Computed values

formula, symmetry, functional, result
AgRuF5, "C2/c, no. 15", DFT-r2SCAN, atomic volume 16.1 Å³/atom
Y2Au15In2, "R-3m, no. 166", DFT-r2SCAN, average interband contribution to Im(ε) in the 800–2500 nm range 59
Ag3Au5, Cmmm, DFT-r2SCAN, L* (CIELAB colour) 92; CIELAB red-green coordinate a* 0.00; CIELAB b* 38; CIELAB chroma C* 38
Tl2PdCl6, "Fm-3m, no. 225", r2SCAN+rVV10, effective mass of electrons 0.64 m_e
Ir3Au2In8, "Cmmm, no. 65", DFT-r2SCAN, mean Bader basin volume V_Bader of Ir 22.5 Å^3; mean Bader basin volume V_Bader of Au 25.5 Å^3; mean Bader basin volume V_Bader of In 19.0 Å^3
BaCoRhAs2, I-4m2, DFT-r2SCAN, average QTAIM charge of Ba 1.32 e; average QTAIM charge of Co 0.25 e; average QTAIM charge of Rh -0.38 e; average QTAIM charge of As -0.60 e
CsKCuSb, Cmcm, r2SCAN+rVV10, atomic volume 34.7 Å³/atom
MgAsS3, "C2/m, no. 12", r2SCAN+rVV10, m* of holes at 7° from the normal to (100) 1.3 m_e; hole effective mass along b 1.5 m_e; valence-band hole effective mass at an angle of 7° to c 2.8 m_e
NaCuHf2Se5, Cmcm, DFT-r2SCAN, hull distance 0.0 meV atom⁻¹; atomisation energy per atom 4.71 eV/atom; ρ_calc 6.53 g/cc; formation energy E_f calculated with spin–orbit coupling (SOC) -1.340 eV/atom
BaPdSn2, "Cmcm, no. 63", DFT-r2SCAN, electronic density of states N(EF) with SO coupling 0.51 per eV per atom
RbB3N2H12, "P2_1/c, no. 14", DFT-r2SCAN, shear elastic modulus 6.3 GPa; modulus of elasticity 16.3 GPa; Poisson ratio 0.29; ρ_calc 1.54 g/cc; bulk modulus of elasticity 12.4 GPa; A^U 0.74
C18H34N4NiO14, P-1, r2SCAN+rVV10 shifted to the HSE06 gap, static refractive index n(0) 1.64; high-frequency dielectric constant 2.69; refractive index at 589 nm 1.67; long-wavelength Δn 0.279; refractive-index anisotropy at 589 nm 0.309; Abbe number (νd) 32
Ge5Se6, "C2/m, no. 12", DFT-r2SCAN, mean Bader basin volume V_Bader of Ge 17.0 Å^3; mean Bader basin volume V_Bader of Se 27.7 Å^3
Rb12KO7, "R-3, no. 148", r2SCAN+rVV10, total magnetic moment per atom 0.05 μB/atom
MnNi2ZnN, "P4/mmm, no. 123", DFT-r2SCAN, total magnetic moment per atom 0.00 μB/atom
La8CoRhIr2, "P2/m, no. 10", DFT-r2SCAN, density of states at the Fermi energy 0.72 per eV per atom
CrN6H18I7, "C2/m, no. 12", r2SCAN+U+rVV10, site-resolved magnetic moment (Cr) 2.55 Bohr magnetons
YAg2Sb2, "Cmcm, no. 63", DFT-r2SCAN, 450 nm reflectance 48 %; 550 nm reflectance 46 %; 633 nm reflectance 47 %; 650 nm reflectance 48 %
SrPb2OsO6, "P2_1/c, no. 14", DFT-r2SCAN, electronic density of states N(EF) with SO coupling 0.23 per eV per atom
RbCd(CO3)F, "P-6c2, no. 188", DFT-r2SCAN, electric field gradient Vzz at C 2.97 ×10²¹ V/m²; EFG asymmetry parameter η at the C site 0.00; electric field gradient Vzz at O 11.8 ×10²¹ V/m²; EFG asymmetry parameter η at the O site 0.54; O quadrupolar coupling constant CQ (absolute value) 7.29 MHz; position of the highest-frequency peak in the oxygen NQR spectrum 2.08 MHz
Mg4Au3Sn, R-3m, DFT-r2SCAN, mean Bader basin volume V_Bader of Mg 6.0 Å^3; mean Bader basin volume V_Bader of Au 31.3 Å^3; mean Bader basin volume V_Bader of Sn 32.2 Å^3
LiAg5Cl8, I-4, DFT-r2SCAN, L* (CIELAB colour) 28; CIELAB red-green coordinate a* -2; CIELAB b* 2; CIELAB chroma C* 3
BaAuAs, "P-6m2, no. 187", r2SCAN+rVV10, minimum Au–As interatomic distance 2.61 Å; minimum Ba–As interatomic distance 3.47 Å
Ni(SO4)2, "R3, no. 146", r2SCAN+U, bulk elastic modulus 22 GPa
ScNb4Te8, P63/mmc, DFT-HSE06, calculated Eg^SOC 0.00 eV
NiPu2HfS5, "Cmc2_1, no. 36", DFT-r2SCAN, absolute value of the spin moment μS at the Ni site (SOC included) 0.28 Bohr magnetons; absolute value of the spin moment μS at the Pu site (SOC included) 4.59 Bohr magnetons; net spin magnetisation including spin-orbit coupling 9.69 μB per formula unit
LuIn3, "Pm-3m, no. 221", DFT-r2SCAN, electric field gradient Vzz at Lu 0.00 ×10²¹ V/m²; electric field gradient Vzz at In 11.8 ×10²¹ V/m²; EFG asymmetry parameter η at the In site 0.00; In quadrupolar coupling constant CQ (absolute value) 220 MHz; position of the highest-frequency peak in the indium NQR spectrum 36.6 MHz
C17H15BrO2S, P-1, r2SCAN+rVV10, mean Bader basin volume V_Bader of C 10.1 Å^3; mean Bader basin volume V_Bader of H 6.5 Å^3; mean Bader basin volume V_Bader of O 16.3 Å^3; mean Bader basin volume V_Bader of S 15.8 Å^3; mean Bader basin volume V_Bader of Br 34.1 Å^3
C14H10N4, "P2_1/c, no. 14", r2SCAN+rVV10, E_f 0.10 eV/atom
YMnO4, I41/amd, r2SCAN+U shifted to the HSE06 gap, "direct absorption onset at α = 1 μm⁻¹ 3.37 eV; calculated blueshift of the absorption onset from the bandgap 0.28 eV; direct absorption onset at α = 10 μm⁻¹ 3.45 eV; α_direct at λ = 589 nm 0.00 per μm; ideal solar cell efficiency η (thickness L = 0.5 μm, direct absorption) 1.8 %"
KCuThSe3, "Cmcm, no. 63", r2SCAN+rVV10 shifted to the HSE06 gap, "calculated blueshift of the absorption onset from the bandgap 0.45 eV; direct absorption onset at α = 10 μm⁻¹ 3.51 eV; α_direct at λ = 589 nm 0.00 per μm; ideal solar cell efficiency η (thickness L = 0.5 μm, direct absorption) 5.3 %"
In3V2F9, R-3c, r2SCAN+U shifted to the HSE06 gap, static refractive index n(0) 1.77; high-frequency dielectric constant 3.13; refractive index at 589 nm 1.81; long-wavelength Δn 0.013; refractive-index anisotropy at 589 nm 0.011; Abbe number (νd) 25